Relaxed structures from a DFT study of As on Se's site in free-standing monolayer PdSe2 (pentagonal)

They can include metastable forms and reference structures, such as a clean host or a free molecule. Learned potentials proposed many of the starting structures, and made any amorphous part.

A slab (AsPd24Se47, charge +2, net moment 1 μB), relaxed in r2SCAN+rVV10:
72
Lattice="16.9274 11.692 0 -16.9274 11.692 0 0 0 18" pbc="T T F"
Se -1.298 1.46 8.12
Se 2.86 4.333 8.198
Se -2.863 4.363 8.21
Se -1.247 7.272 8.235
Se 14.028 10.117 8.173
Se -14.099 10.16 8.209
Se -12.402 13.089 8.222
Se 10.041 13.104 8.245
Se -1.232 18.85 8.238
Se 4.438 7.246 8.277
Se 10.054 7.24 8.299
Se -6.864 7.253 8.33
Se -8.472 10.164 8.327
Se -2.854 10.18 8.337
Se 2.81 10.163 8.287
Se 8.435 10.166 8.266
Se -1.227 13.072 8.323
Se 4.423 13.084 8.301
Se -8.473 16 8.312
Se -2.849 15.984 8.335
Se 2.809 16 8.293
Se 8.444 16.02 8.3
Se 4.436 18.92 8.276
Se -6.848 13.088 8.356
Pd -0.607 3.66 8.868
Pd 13.465 12.373 8.911
Pd -0.664 21.127 8.93
Pd 5.046 3.628 9.032
Pd 2.204 6.543 8.978
Pd -3.449 6.563 9.043
Pd -11.9 9.466 9.035
Pd 5.028 9.472 9.047
Pd 10.659 9.478 9.017
Pd -14.66 12.422 8.966
Pd 7.842 12.398 9.044
Pd 10.667 15.323 9.031
Pd -3.449 18.225 9.049
Pd 2.206 18.236 9.021
Pd 7.843 6.548 9.057
Pd -9.085 6.552 9.077
Pd -6.262 9.471 9.112
Pd -0.623 9.476 9.051
As -16.845 11.635 9.148
Pd -9.068 12.393 9.094
Pd -3.442 12.396 9.118
Pd 2.203 12.387 9.055
Pd -6.26 15.321 9.103
Pd -0.615 15.302 9.07
Pd 5.029 15.315 9.052
Se -4.023 2.918 9.72
Se 1.606 2.965 9.681
Se -0.028 5.854 9.714
Se 11.27 11.716 9.745
Se 1.578 20.477 9.721
Se -5.655 5.849 9.825
Se 5.625 5.856 9.803
Se -9.698 8.781 9.835
Se 1.598 8.756 9.775
Se 7.25 8.787 9.812
Se -11.297 11.698 9.808
Se -0.01 11.694 9.842
Se 5.629 11.697 9.81
Se -9.677 14.632 9.848
Se 1.609 14.614 9.817
Se 7.247 14.627 9.824
Se -0.007 17.538 9.804
Se 5.619 17.543 9.817
Se -5.665 17.563 9.83
Se -4.051 20.473 9.765
Se -4.038 8.776 9.852
Se -5.659 11.7 9.88
Se -4.046 14.627 9.875

A slab (AsPd24Se47, charge +1), relaxed in r2SCAN+rVV10:
72
Lattice="16.9274 11.692 0 -16.9274 11.692 0 0 0 18" pbc="T T F"
Se -1.289 1.453 8.12
Se 2.86 4.334 8.187
Se -2.853 4.359 8.174
Se -1.249 7.277 8.21
Se 14.032 10.108 8.17
Se -14.101 10.162 8.236
Se 8.435 10.159 8.247
Se -12.406 13.087 8.227
Se 10.034 13.101 8.207
Se -6.873 7.25 8.286
Se 10.057 7.231 8.287
Se 4.431 7.253 8.258
Se -8.471 10.172 8.313
Se -2.848 10.18 8.303
Se 2.813 10.17 8.267
Se -6.85 13.081 8.333
Se -1.232 13.078 8.326
Se 4.417 13.09 8.285
Se -8.467 16.002 8.298
Se -2.85 15.977 8.332
Se 2.806 16.004 8.305
Se 8.439 16.02 8.281
Se -1.233 18.852 8.255
Se 4.434 18.919 8.288
Pd -0.607 3.66 8.858
Pd 13.465 12.37 8.887
Pd -0.664 21.127 8.944
Pd 5.045 3.63 9.022
Pd 2.201 6.546 8.961
Pd 7.844 6.547 9.04
Pd -3.452 6.56 8.999
Pd -11.9 9.466 9.046
Pd -0.622 9.475 9.029
Pd 5.027 9.476 9.034
Pd 10.657 9.474 9.001
Pd -14.661 12.425 8.987
Pd 7.839 12.393 9.011
Pd 10.666 15.322 8.989
Pd 2.206 18.238 9.043
Pd -9.084 6.551 9.059
Pd -6.261 9.468 9.075
Pd -9.068 12.396 9.088
Pd -3.444 12.393 9.105
Pd 2.205 12.39 9.054
Pd -6.26 15.314 9.09
Pd -0.618 15.301 9.08
Pd 5.025 15.316 9.057
Pd -3.45 18.221 9.053
As -16.844 11.635 9.172
Se -4.026 2.919 9.681
Se 1.605 2.974 9.683
Se -0.03 5.859 9.69
Se 11.266 11.718 9.714
Se 1.571 20.478 9.746
Se -5.657 5.849 9.785
Se 5.625 5.862 9.786
Se -9.692 8.778 9.818
Se -4.041 8.77 9.817
Se 1.598 8.763 9.765
Se 7.245 8.784 9.792
Se -11.291 11.7 9.816
Se -0.005 11.687 9.828
Se 5.632 11.703 9.802
Se -9.677 14.636 9.831
Se 1.602 14.614 9.831
Se 7.245 14.616 9.8
Se -0.006 17.533 9.816
Se 5.63 17.543 9.828
Se -5.665 17.553 9.828
Se -4.059 20.47 9.764
Se -5.658 11.691 9.865
Se -4.052 14.619 9.88

A slab (AsPd24Se47, net moment 1 μB), relaxed in r2SCAN+rVV10:
72
Lattice="16.9274 11.692 0 -16.9274 11.692 0 0 0 18" pbc="T T F"
Se -1.262 1.421 8.162
Se -2.854 4.343 8.233
Se 2.834 4.327 8.245
Se 14.079 10.157 8.231
Se -12.439 13.1 8.232
Se -1.235 18.877 8.249
Se -6.872 7.245 8.298
Se 4.427 7.247 8.288
Se 10.057 7.239 8.289
Se -1.237 7.257 8.261
Se -14.116 10.17 8.265
Se -8.473 10.167 8.299
Se -2.841 10.167 8.303
Se 2.809 10.166 8.292
Se 8.443 10.168 8.288
Se -6.856 13.087 8.302
Se -1.227 13.076 8.307
Se 4.416 13.089 8.3
Se 10.05 13.092 8.277
Se -8.472 16.011 8.295
Se -2.84 15.988 8.304
Se 2.805 16.008 8.302
Se 8.444 16.015 8.297
Se 4.413 18.935 8.293
Pd -0.624 3.641 8.941
Pd 5.041 3.632 9.035
Pd 2.204 6.547 9.016
Pd -3.447 6.555 9.036
Pd -11.904 9.475 9.044
Pd -0.621 9.471 9.049
Pd 10.663 9.473 9.032
Pd -14.69 12.414 8.998
Pd 13.476 12.389 8.982
Pd 10.664 15.319 9.038
Pd -3.449 18.223 9.034
Pd 2.196 18.24 9.047
Pd -0.648 21.138 9.008
Pd 7.844 6.55 9.053
Pd -9.087 6.551 9.058
Pd -6.262 9.47 9.065
Pd 5.024 9.474 9.056
Pd -9.07 12.396 9.061
Pd -3.442 12.39 9.074
Pd 2.202 12.391 9.061
Pd 7.841 12.396 9.052
Pd -6.26 15.317 9.064
Pd -0.618 15.302 9.064
Pd 5.021 15.318 9.06
As -16.895 11.669 9.501
Se 1.581 2.938 9.73
Se -4.034 2.93 9.756
Se -0.018 5.846 9.751
Se -5.656 5.852 9.808
Se 5.629 5.859 9.815
Se -9.693 8.781 9.814
Se -4.046 8.776 9.824
Se 1.594 8.767 9.799
Se 7.24 8.779 9.813
Se -11.293 11.709 9.794
Se -5.658 11.698 9.831
Se -0.011 11.692 9.825
Se 5.628 11.702 9.82
Se 11.278 11.703 9.784
Se -9.679 14.628 9.819
Se -4.049 14.618 9.838
Se 1.597 14.618 9.824
Se 7.237 14.624 9.818
Se -5.661 17.55 9.817
Se -0.021 17.537 9.803
Se 5.624 17.55 9.816
Se -4.045 20.466 9.766
Se 1.576 20.478 9.777

A slab (AsPd24Se47, charge +1), relaxed in HSE06:
72
Lattice="17.0428 11.6918 0 -17.0428 11.6918 0 0 0 17" pbc="T T F"
Se -1.328 1.468 7.665
Se 2.897 4.347 7.709
Se -2.859 4.358 7.711
Se 14.116 10.1 7.661
Se -14.189 10.166 7.675
Se -12.504 13.095 7.738
Se 10.092 13.096 7.733
Se -6.928 7.245 7.788
Se 10.112 7.229 7.804
Se -1.265 7.272 7.752
Se 4.452 7.251 7.795
Se -8.516 10.171 7.798
Se -2.851 10.171 7.823
Se 2.841 10.165 7.797
Se 8.499 10.154 7.778
Se -6.908 13.082 7.828
Se -1.249 13.073 7.835
Se 4.437 13.082 7.799
Se -8.517 16.005 7.813
Se -2.864 15.971 7.833
Se 2.833 15.996 7.795
Se 8.51 16.013 7.788
Se -1.264 18.845 7.752
Se 4.456 18.911 7.751
Pd -0.604 3.669 8.366
Pd -14.766 12.429 8.414
Pd 13.545 12.364 8.379
Pd -0.675 21.126 8.374
Pd 5.088 3.637 8.517
Pd 7.896 6.549 8.546
Pd -9.149 6.552 8.526
Pd -3.477 6.561 8.511
Pd 2.22 6.553 8.481
Pd -11.983 9.466 8.483
Pd -0.623 9.477 8.54
Pd 5.06 9.478 8.544
Pd 10.725 9.47 8.503
As -16.94 11.622 8.519
Pd 2.218 12.392 8.547
Pd 7.891 12.394 8.514
Pd 5.056 15.317 8.532
Pd 10.738 15.321 8.488
Pd -3.48 18.215 8.535
Pd 2.221 18.239 8.487
Pd -6.306 9.469 8.552
Pd -9.129 12.396 8.558
Pd -3.469 12.39 8.588
Pd -6.304 15.314 8.574
Pd -0.625 15.302 8.559
Se 1.616 2.97 9.14
Se 1.57 20.49 9.143
Se -4.068 2.917 9.168
Se -0.016 5.863 9.189
Se 11.349 11.717 9.195
Se -4.097 20.465 9.229
Se -5.694 5.856 9.256
Se 5.675 5.865 9.281
Se -9.777 8.784 9.251
Se -4.085 8.777 9.291
Se 1.602 8.773 9.262
Se 7.282 8.786 9.282
Se -11.354 11.692 9.258
Se -5.691 11.695 9.316
Se 0.003 11.697 9.303
Se 5.678 11.71 9.281
Se -9.748 14.635 9.299
Se -4.092 14.618 9.339
Se 1.601 14.623 9.287
Se 7.278 14.625 9.265
Se 0.01 17.539 9.261
Se -5.696 17.553 9.299
Se 5.672 17.552 9.263

A slab (AsPd24Se47, net moment 1 μB), relaxed in HSE06:
72
Lattice="17.0428 11.6918 0 -17.0428 11.6918 0 0 0 17" pbc="T T F"
Se -1.285 1.424 7.679
Se -2.862 4.341 7.748
Se 14.184 10.152 7.745
Se 2.863 4.326 7.764
Se -6.93 7.244 7.815
Se 4.447 7.244 7.81
Se 10.116 7.234 7.811
Se -1.255 7.254 7.783
Se -14.204 10.167 7.775
Se -8.521 10.165 7.819
Se -2.851 10.165 7.826
Se 2.838 10.163 7.814
Se 8.509 10.164 7.806
Se -12.536 13.099 7.757
Se -6.912 13.085 7.826
Se -1.246 13.073 7.834
Se 4.435 13.085 7.821
Se 10.107 13.088 7.791
Se -8.518 16.009 7.82
Se -2.849 15.984 7.833
Se 2.832 16.003 7.823
Se 8.51 16.012 7.812
Se -1.257 18.871 7.775
Se 4.433 18.931 7.809
Pd -0.628 3.641 8.439
Pd 5.077 3.634 8.533
Pd 2.219 6.547 8.515
Pd -3.472 6.555 8.531
Pd -11.987 9.475 8.536
Pd -0.626 9.47 8.549
Pd 10.735 9.472 8.527
Pd -14.788 12.417 8.485
Pd 7.894 12.396 8.547
Pd 13.566 12.39 8.47
Pd 10.735 15.319 8.527
Pd -3.474 18.221 8.537
Pd 2.21 18.24 8.542
Pd -0.654 21.133 8.496
Pd -9.15 6.552 8.552
Pd 7.898 6.551 8.554
Pd -6.306 9.47 8.563
Pd 5.058 9.474 8.555
Pd -9.132 12.395 8.559
Pd -3.467 12.389 8.578
Pd 2.217 12.39 8.561
Pd -6.303 15.317 8.569
Pd -0.623 15.301 8.568
Pd 5.055 15.318 8.556
As -16.995 11.665 8.951
Se -4.075 2.933 9.223
Se 1.583 2.941 9.202
Se -0.008 5.848 9.227
Se -4.083 20.47 9.24
Se 1.577 20.481 9.242
Se -5.686 5.854 9.277
Se 5.677 5.863 9.293
Se -9.771 8.784 9.286
Se -4.085 8.777 9.299
Se 1.595 8.77 9.275
Se 7.279 8.783 9.289
Se -11.358 11.71 9.269
Se -5.688 11.7 9.31
Se -0.001 11.694 9.304
Se 5.677 11.705 9.295
Se 11.364 11.706 9.252
Se -9.756 14.631 9.295
Se -4.088 14.62 9.321
Se 1.599 14.62 9.303
Se 7.277 14.628 9.289
Se -0.009 17.538 9.283
Se -5.692 17.553 9.299
Se 5.671 17.553 9.288

A slab (AsPd24Se47, charge -1), relaxed in r2SCAN+rVV10:
72
Lattice="16.9274 11.692 0 -16.9274 11.692 0 0 0 18" pbc="T T F"
Se -1.214 1.382 8.221
Se -2.85 4.333 8.234
Se -14.138 10.156 8.232
Se 14.142 10.205 8.241
Se -12.467 13.118 8.173
Se -1.24 18.898 8.243
Se 2.804 4.315 8.261
Se -6.871 7.247 8.284
Se -1.222 7.246 8.28
Se 4.423 7.241 8.292
Se 10.061 7.239 8.281
Se -8.472 10.166 8.273
Se -2.836 10.165 8.302
Se 2.805 10.163 8.302
Se 8.449 10.172 8.292
Se -6.854 13.095 8.282
Se -1.225 13.078 8.308
Se 4.412 13.087 8.304
Se 10.056 13.085 8.289
Se -8.469 16.017 8.287
Se -2.828 15.999 8.301
Se 2.801 16.006 8.291
Se 8.444 16.014 8.281
Se 4.393 18.943 8.272
Pd -14.729 12.383 8.945
Pd -0.636 3.629 8.981
Pd 5.033 3.633 9.008
Pd 2.204 6.542 9.035
Pd -9.089 6.553 9.034
Pd -3.441 6.551 9.028
Pd 7.845 6.551 9.048
Pd -11.91 9.485 9
Pd -6.262 9.473 9.048
Pd 10.673 9.473 9.021
Pd -9.075 12.397 9.02
Pd 13.489 12.405 9.013
Pd 5.019 15.319 9.047
Pd 10.663 15.317 9.032
Pd -3.447 18.229 9.021
Pd 2.186 18.24 9.037
Pd -0.607 21.17 9.013
Pd -0.621 9.468 9.056
Pd 5.022 9.47 9.056
Pd -3.442 12.389 9.064
Pd 2.2 12.391 9.067
Pd 7.841 12.398 9.055
Pd -6.258 15.322 9.055
Pd -0.615 15.305 9.065
Se 1.555 2.884 9.73
Se -11.313 11.724 9.724
Se -4.022 20.481 9.735
Se -4.036 2.942 9.767
Se -5.65 5.848 9.788
Se -0.01 5.836 9.779
Se 5.629 5.853 9.812
Se -9.7 8.785 9.784
Se -4.049 8.773 9.814
Se 1.592 8.763 9.809
Se 7.239 8.777 9.808
As -16.911 11.692 9.786
Se -5.661 11.7 9.81
Se -0.013 11.692 9.827
Se 5.629 11.699 9.819
Se 11.288 11.693 9.791
Se -9.693 14.62 9.787
Se -4.048 14.62 9.824
Se 1.601 14.622 9.823
Se 7.237 14.63 9.807
Se -0.032 17.548 9.792
Se -5.66 17.554 9.813
Se 5.619 17.557 9.786
Se 1.596 20.484 9.778

A slab (AsPd24Se47, charge -1), relaxed in HSE06:
72
Lattice="17.0428 11.6918 0 -17.0428 11.6918 0 0 0 17" pbc="T T F"
Se -1.234 1.377 7.749
Se -12.561 13.117 7.693
Se -2.863 4.33 7.753
Se 2.827 4.307 7.788
Se -6.929 7.244 7.8
Se -1.24 7.243 7.802
Se 4.441 7.238 7.815
Se 10.12 7.235 7.8
Se -14.224 10.146 7.757
Se -8.52 10.162 7.789
Se -2.846 10.162 7.825
Se 2.833 10.159 7.826
Se 8.515 10.168 7.809
Se 14.254 10.209 7.768
Se -6.909 13.092 7.801
Se -1.243 13.075 7.835
Se 4.43 13.084 7.827
Se 10.114 13.08 7.805
Se -8.516 16.014 7.806
Se -2.835 15.997 7.83
Se 2.829 16.002 7.819
Se 8.508 16.01 7.796
Se -1.26 18.89 7.772
Se 4.41 18.94 7.799
Pd -14.831 12.38 8.443
Pd -0.645 3.626 8.479
Pd 5.065 3.632 8.507
Pd 2.218 6.539 8.536
Pd -9.152 6.553 8.528
Pd -3.466 6.551 8.525
Pd 7.899 6.551 8.545
Pd -11.992 9.484 8.501
Pd -6.306 9.473 8.543
Pd 10.746 9.473 8.514
Pd -9.136 12.395 8.513
Pd 7.894 12.397 8.549
Pd 13.581 12.408 8.511
Pd 5.053 15.318 8.548
Pd 10.733 15.317 8.524
Pd -3.47 18.23 8.525
Pd 2.199 18.238 8.546
Pd -0.607 21.166 8.518
Pd -0.626 9.467 8.557
Pd 5.055 9.469 8.554
Pd -3.466 12.389 8.566
Pd 2.215 12.389 8.57
Pd -6.301 15.322 8.554
Pd -0.618 15.304 8.573
Se -4.079 2.949 9.242
Se 1.547 2.883 9.207
Se -11.376 11.728 9.198
Se -4.058 20.489 9.208
Se -0.001 5.838 9.256
Se -5.682 5.851 9.258
Se 5.679 5.856 9.288
Se -9.774 8.787 9.256
Se -4.089 8.776 9.29
Se 1.591 8.764 9.286
Se 7.278 8.779 9.281
As -17.013 11.689 9.283
Se -5.69 11.702 9.284
Se -0.003 11.693 9.307
Se 5.678 11.701 9.293
Se 11.371 11.695 9.263
Se -9.769 14.62 9.257
Se -4.086 14.622 9.302
Se 1.603 14.623 9.305
Se 7.277 14.632 9.279
Se -0.024 17.547 9.279
Se -5.691 17.557 9.29
Se 5.668 17.559 9.262
Se 1.601 20.485 9.264

A slab (AsPd24Se47, charge -2, net moment 1 μB), relaxed in r2SCAN+rVV10:
72
Lattice="16.9274 11.692 0 -16.9274 11.692 0 0 0 18" pbc="T T F"
Se -12.481 13.126 8.131
Se -1.199 1.388 8.165
Se -2.837 4.335 8.193
Se -6.863 7.238 8.23
Se 10.059 7.236 8.242
Se -14.161 10.162 8.187
Se -8.462 10.171 8.225
Se 14.154 10.204 8.167
Se -6.843 13.093 8.228
Se 10.051 13.078 8.247
Se -1.222 18.897 8.19
Se 4.383 18.939 8.249
Se 2.787 4.332 8.266
Se 4.408 7.248 8.326
Se -1.204 7.251 8.281
Se -2.817 10.161 8.284
Se 8.446 10.173 8.303
Se -1.203 13.073 8.307
Se 4.401 13.083 8.347
Se -8.464 16.022 8.263
Se -2.811 15.989 8.257
Se 2.779 16.006 8.302
Se 8.452 16.016 8.278
Se 2.784 10.173 8.361
Pd -11.926 9.491 8.949
Pd -14.741 12.387 8.913
Pd 13.506 12.403 8.945
Pd -0.633 3.628 8.957
Pd 5.023 3.634 8.984
Pd -3.429 6.549 8.998
Pd 7.844 6.549 9.034
Pd -9.088 6.56 8.995
Pd -6.254 9.471 9
Pd 10.682 9.471 8.977
Pd -9.074 12.397 8.959
Pd -3.428 12.387 9.034
Pd -6.248 15.32 9.008
Pd 10.676 15.309 8.994
Pd -3.43 18.225 8.958
Pd 2.174 18.248 9.026
Pd -0.604 21.174 8.965
Pd 2.19 6.548 9.072
Pd -0.618 9.469 9.081
Pd 5.013 9.476 9.097
Pd 2.186 12.401 9.118
Pd 7.839 12.399 9.055
Pd -0.611 15.308 9.06
Pd 5.005 15.326 9.057
As 0.004 0.004 9.748
Se -4.013 2.932 9.72
Se 1.549 2.878 9.723
Se -5.648 5.848 9.736
Se -9.713 8.795 9.714
Se -11.316 11.732 9.667
Se 11.305 11.695 9.729
Se -9.698 14.613 9.731
Se -4 20.478 9.666
Se -0.025 5.827 9.793
Se 5.629 5.846 9.813
Se -4.039 8.766 9.787
Se 7.24 8.77 9.802
Se -5.658 11.704 9.757
Se -4.032 14.617 9.782
Se 7.228 14.634 9.787
Se -5.644 17.56 9.758
Se -0.044 17.559 9.772
Se 5.618 17.576 9.769
Se 1.593 20.496 9.755
Se 1.581 8.762 9.869
Se -0.029 11.697 9.863
Se 5.63 11.711 9.858
Se 1.594 14.638 9.861

A slab (AsPd24Se47, charge +1), relaxed in rev-vdW-DF2:
72
Lattice="17.0348 11.7633 0 -17.0348 11.7633 0 0 0 18" pbc="T T F"
Se -1.301 1.466 8.112
Se -2.87 4.389 8.179
Se 2.879 4.367 8.188
Se -1.262 7.324 8.212
Se -14.193 10.231 8.232
Se 8.491 10.227 8.246
Se 14.122 10.174 8.168
Se -12.489 13.172 8.224
Se 10.094 13.185 8.21
Se -1.246 18.97 8.247
Se -6.92 7.295 8.283
Se 4.452 7.303 8.258
Se 10.115 7.28 8.282
Se -8.522 10.237 8.303
Se -2.863 10.244 8.297
Se 2.832 10.235 8.266
Se -6.899 13.165 8.32
Se -1.244 13.16 8.315
Se 4.441 13.173 8.281
Se -8.52 16.105 8.29
Se -2.865 16.079 8.32
Se 2.826 16.106 8.298
Se 8.496 16.121 8.282
Se 4.455 19.039 8.281
Pd -0.612 3.681 8.87
Pd 13.552 12.446 8.901
Pd 5.075 3.653 9.031
Pd -3.476 6.6 9.013
Pd 2.213 6.588 8.974
Pd 7.892 6.588 9.046
Pd -11.98 9.525 9.05
Pd -0.628 9.534 9.039
Pd 5.057 9.535 9.044
Pd 10.724 9.533 9.01
Pd -14.752 12.505 9
Pd 7.888 12.47 9.023
Pd 10.734 15.416 9.004
Pd 2.217 18.35 9.047
Pd -0.672 21.252 8.951
Pd -9.144 6.592 9.066
Pd -6.303 9.526 9.079
Pd -9.126 12.472 9.088
Pd -3.468 12.468 9.104
Pd 2.217 12.466 9.06
Pd -6.301 15.408 9.089
Pd -0.623 15.395 9.081
Pd 5.055 15.411 9.063
Pd -3.473 18.333 9.057
As -16.956 11.708 9.208
Se -4.056 2.933 9.708
Se 1.61 2.992 9.706
Se -0.029 5.892 9.714
Se 11.341 11.786 9.737
Se -5.692 5.883 9.809
Se 5.664 5.895 9.804
Se -9.76 8.83 9.83
Se -4.072 8.823 9.835
Se 1.602 8.816 9.788
Se 7.286 8.835 9.812
Se -11.358 11.769 9.83
Se -0.005 11.758 9.844
Se 5.669 11.773 9.822
Se -9.742 14.721 9.843
Se 1.607 14.701 9.845
Se 7.284 14.704 9.821
Se -0.005 17.636 9.83
Se 5.666 17.649 9.843
Se -5.698 17.655 9.841
Se -4.09 20.59 9.782
Se 1.574 20.6 9.763
Se -5.692 11.76 9.875
Se -4.083 14.705 9.888

A slab (AsPd24Se47, net moment 1 μB), relaxed in rev-vdW-DF2:
72
Lattice="17.0348 11.7633 0 -17.0348 11.7633 0 0 0 18" pbc="T T F"
Se -1.259 1.422 8.166
Se -2.865 4.37 8.209
Se 2.851 4.357 8.224
Se -1.249 7.304 8.234
Se -14.212 10.236 8.25
Se 14.18 10.223 8.213
Se -12.526 13.184 8.205
Se 10.107 13.176 8.244
Se -1.244 18.997 8.233
Se -6.92 7.293 8.269
Se 4.449 7.295 8.261
Se 10.117 7.286 8.259
Se -8.524 10.232 8.268
Se -2.856 10.233 8.275
Se 2.829 10.232 8.266
Se 8.498 10.234 8.255
Se -6.902 13.17 8.272
Se -1.239 13.16 8.282
Se 4.438 13.173 8.275
Se -8.522 16.113 8.264
Se -2.853 16.09 8.282
Se 2.823 16.11 8.281
Se 8.5 16.116 8.268
Se 4.433 19.054 8.27
Pd -0.626 3.661 8.936
Pd 5.071 3.654 9.017
Pd -9.146 6.592 9.04
Pd -3.47 6.594 9.017
Pd 2.216 6.587 9.003
Pd 7.894 6.59 9.033
Pd -11.982 9.534 9.027
Pd -6.303 9.528 9.047
Pd -0.627 9.529 9.033
Pd 5.055 9.532 9.039
Pd 10.73 9.531 9.009
Pd -14.783 12.489 9.001
Pd -9.127 12.471 9.038
Pd 2.215 12.467 9.048
Pd 7.889 12.473 9.032
Pd 13.563 12.465 8.969
Pd -6.3 15.411 9.047
Pd 5.052 15.413 9.046
Pd 10.731 15.413 9.017
Pd -3.47 18.335 9.022
Pd 2.208 18.351 9.043
Pd -0.651 21.266 9.015
Pd -3.465 12.465 9.059
Pd -0.623 15.395 9.054
As -17 11.739 9.555
Se 1.589 2.955 9.737
Se -0.017 5.881 9.749
Se -4.065 2.944 9.75
Se -5.689 5.883 9.799
Se 5.668 5.891 9.805
Se -9.759 8.833 9.804
Se -4.076 8.825 9.815
Se 1.599 8.818 9.794
Se 7.283 8.83 9.804
Se -11.361 11.779 9.785
Se -5.692 11.766 9.825
Se -0.009 11.76 9.821
Se 5.667 11.77 9.814
Se 11.349 11.772 9.772
Se -9.745 14.714 9.807
Se -4.08 14.704 9.834
Se 1.603 14.703 9.825
Se 7.279 14.71 9.811
Se -0.019 17.638 9.808
Se -5.695 17.654 9.811
Se 5.663 17.655 9.812
Se -4.077 20.589 9.761
Se 1.585 20.598 9.789

A slab (AsPd24Se47, charge -1), relaxed in rev-vdW-DF2:
72
Lattice="17.0348 11.7633 0 -17.0348 11.7633 0 0 0 18" pbc="T T F"
Se -1.224 1.391 8.214
Se -2.862 4.362 8.223
Se -14.229 10.22 8.222
Se 14.237 10.269 8.231
Se -12.552 13.202 8.16
Se -1.253 19.016 8.239
Se 2.824 4.344 8.253
Se -6.919 7.294 8.268
Se -1.233 7.293 8.272
Se 4.445 7.288 8.284
Se 10.121 7.285 8.268
Se -8.522 10.232 8.256
Se -2.85 10.23 8.293
Se 2.825 10.228 8.294
Se 8.505 10.236 8.277
Se -6.901 13.178 8.268
Se -1.237 13.162 8.3
Se 4.434 13.17 8.293
Se 10.115 13.167 8.272
Se -8.519 16.118 8.273
Se -2.842 16.1 8.295
Se 2.82 16.108 8.282
Se 8.5 16.114 8.264
Se 4.414 19.062 8.26
Pd -14.822 12.459 8.946
Pd -0.64 3.651 8.984
Pd 5.064 3.655 9.006
Pd -9.148 6.593 9.027
Pd -3.464 6.59 9.027
Pd 2.217 6.581 9.039
Pd 7.894 6.59 9.046
Pd -11.987 9.542 8.996
Pd -6.303 9.53 9.044
Pd 10.739 9.53 9.017
Pd -9.132 12.472 9.015
Pd 7.89 12.474 9.05
Pd 13.574 12.479 9.012
Pd 5.05 15.412 9.045
Pd 10.729 15.409 9.025
Pd -3.471 18.34 9.026
Pd 2.198 18.351 9.042
Pd -0.613 21.295 9.02
Pd -0.625 9.525 9.059
Pd 5.053 9.528 9.056
Pd -3.465 12.464 9.066
Pd 2.213 12.466 9.069
Pd -6.298 15.415 9.055
Pd -0.619 15.398 9.071
Se 1.56 2.896 9.744
Se -11.382 11.793 9.729
Se -4.053 20.603 9.747
Se -4.067 2.955 9.775
Se -5.684 5.879 9.793
Se -0.007 5.867 9.794
Se 5.669 5.884 9.823
Se -9.766 8.835 9.788
Se -4.081 8.822 9.824
Se 1.597 8.813 9.823
Se 7.281 8.826 9.816
As -17.017 11.762 9.805
Se -5.695 11.767 9.819
Se -0.01 11.76 9.84
Se 5.669 11.767 9.828
Se 11.362 11.761 9.797
Se -9.759 14.704 9.793
Se -4.079 14.705 9.836
Se 1.607 14.708 9.837
Se 7.279 14.716 9.812
Se -5.695 17.658 9.826
Se -0.029 17.651 9.809
Se 5.658 17.661 9.792
Se 1.601 20.606 9.794
